Relaxed structures from a DFT study of the etch step (*N)2TiF2 + H2O(g) → (*N)TiF2(OH) + *NH (H2O breaking the Ti-N back bond; once the site has reacted with 1 HF; Ti in place of the reacting Si atom; the site also has a dative bond to *NH2) on β-Si3N4(0001) with 6.0 NH2 and 6.0 NH per nm²

They can include metastable forms, forms that only their symmetry keeps from distorting, and reference structures, such as a clean host or a free molecule. Many lattices were held, and may come from another functional. Learned potentials proposed many of the starting structures, and made any amorphous part.

A slab (2 F, 44 H, 68 N, 44 Si and 1 Ti atoms), relaxed in r2SCAN+rVV10 with the first 60 atoms held:
159
Lattice="13.1581 0 0 -6.5791 11.3953 0 0 0 25" pbc="T T F"
H 10.907 0.976 6
H 6.859 1.361 6
H 1.971 1.461 6
H 4.328 4.775 6
H 0.28 5.159 6
H 8.55 5.26 6
H -2.251 8.573 6
H 6.859 8.958 6
H 1.971 9.058 6
H 4.546 1.866 6.36
H -0.657 2.727 6.36
H 9.269 3.005 6.359
H -2.033 5.664 6.36
H 5.922 6.525 6.36
H 2.689 6.803 6.359
H 4.546 9.463 6.36
H -0.657 10.323 6.36
H -3.89 10.602 6.359
N 8.772 0 7.197
Si 10.487 0.212 7.197
Si 7.731 1.379 7.197
Si 1.52 2.207 7.197
N -0.203 2.392 7.197
N 4.609 2.426 7.197
N 8.752 2.779 7.197
N 2.193 3.798 7.197
Si 3.908 4.011 7.197
Si 1.152 5.177 7.197
Si 8.099 6.006 7.197
N -1.97 6.225 7.197
N 6.376 6.191 7.197
N 2.173 6.577 7.197
N -4.386 7.597 7.197
Si -2.672 7.809 7.197
Si 7.731 8.975 7.197
Si 1.52 9.804 7.197
N -0.203 9.989 7.197
N 4.609 10.023 7.197
N -4.406 10.375 7.197
N 4.386 0 8.649
N 10.985 1.02 8.649
N 1.97 1.372 8.649
N 6.783 1.406 8.649
Si 5.059 1.591 8.649
Si -1.152 2.42 8.649
Si 9.251 3.586 8.649
N -2.193 3.799 8.649
N 4.406 4.818 8.649
N 0.203 5.205 8.649
N 8.549 5.171 8.649
Si -1.52 5.389 8.649
Si 5.427 6.218 8.649
Si 2.672 7.384 8.649
N 4.386 7.597 8.649
N -2.173 8.617 8.649
N 1.97 8.969 8.649
N 6.782 9.003 8.649
Si 5.059 9.188 8.649
Si -1.152 10.017 8.649
Si -3.908 11.183 8.649
Si 10.502 0.197 10.108
Si 7.744 1.382 10.096
Si 1.512 2.2 10.13
N -0.221 2.402 10.105
N 4.619 2.417 10.089
N 8.754 2.793 10.092
N 2.193 3.791 10.138
Si 3.911 4.001 10.103
Si 1.158 5.18 10.104
Si 8.075 6.007 10.1
N -1.951 6.226 10.088
N 6.351 6.185 10.098
N 2.173 6.587 10.093
N 8.77 7.589 10.126
Si -2.669 7.803 10.1
Si 7.739 8.977 10.1
Si 1.51 9.801 10.103
N -0.213 9.986 10.091
N 4.626 10.011 10.096
N -4.378 10.359 10.082
N 2.205 11.392 10.129
N 6.808 1.406 11.546
Si 5.092 1.592 11.54
Si -1.214 2.443 11.517
Si 9.218 3.621 11.546
Si -1.507 5.405 11.547
Si -3.889 11.172 11.531
N 4.402 0.004 11.63
N 11.002 1 11.58
N 1.937 1.323 11.554
N 10.93 3.83 11.601
N 4.377 4.808 11.561
N 0.213 5.183 11.564
N 8.507 5.187 11.56
Si 5.402 6.199 11.561
Si 2.668 7.394 11.553
N 4.385 7.597 11.639
N -2.176 8.609 11.552
N 1.951 8.966 11.556
N 6.807 9.025 11.558
Si 5.087 9.177 11.552
Si -1.157 10.004 11.551
N 4.622 2.484 12.903
N 8.748 2.727 12.927
N 6.408 6.231 12.943
N -2.029 6.264 12.925
N 2.181 6.503 12.93
N -0.159 10.003 12.936
N 4.574 10.039 12.929
Si 10.463 0.189 13.035
Si 7.721 1.36 13.015
N -0.306 2.536 13.012
Si 3.87 4.007 13.027
Si 1.168 5.133 13.024
Si 8.103 6.037 13.018
Si -2.687 7.842 13.022
Si 7.726 9.002 13.034
Si 1.533 9.794 13.02
N -4.409 10.377 12.951
N 2.161 3.737 13.245
N -4.392 7.624 13.177
N 2.181 11.39 13.166
Ti 1.67 1.847 13.397
H -0.401 3.475 13.428
H -2.437 5.631 13.614
H 2.934 6.467 13.619
H 6.06 6.909 13.623
H 4.226 9.403 13.646
H -0.52 10.658 13.63
H 4.384 1.865 13.675
H -0.864 1.992 13.681
H 9.452 2.799 13.656
H -3.715 10.41 13.697
N 6.749 1.302 14.436
N 4.318 4.905 14.433
N 0.123 5.095 14.399
N 8.665 5.194 14.424
N -2.236 8.718 14.432
N 6.731 8.924 14.444
N 2.098 8.969 14.422
N 10.951 0.973 14.496
H -0.532 5.853 14.533
F 0.592 0.873 14.602
F 2.987 1.373 14.613
H 8.27 4.277 14.587
H 5.299 5.119 14.557
H 1.792 8.019 14.58
H -1.26 8.906 14.605
H 6.182 9.755 14.622
H 6.127 2.063 14.662
H 11.849 0.737 14.91
H 10.242 1.106 15.202
H 7.184 0.915 15.262
H 3.9 4.562 15.289
H 0.545 4.787 15.264
H 8.63 5.751 15.269
H -2.736 8.485 15.279
H 7.27 8.699 15.272
H 2.119 9.508 15.276
